Calculated properties

Mo2YLaSi2C (Cm) by r2SCAN => average interband dielectric loss factor ε″ over the 800–2500 nm band 29
ordered Zr0.5Ti0.5S2 (C2/m) by r²SCAN+rVV10 => d_NN(Ti–S) 2.44 Å, d_NN(Zr–S) 2.54 Å